{"formula": "Rh(100) covered with a layer of atomic N", "case": "5.2 N atoms/nm²", "xc": "rev-vdW-DF2", "remark": "this method missed its lab check on pure metals", "mean adsorption energy per N atom, N taken from gaseous NH₃ minus 3/2 H₂, negative if exothermic [eV]": 0.30}